Calculated properties

SiSn (P6₃mc, hexagonal) by r2SCAN → cell volume per atom 27.2 Å³ per atom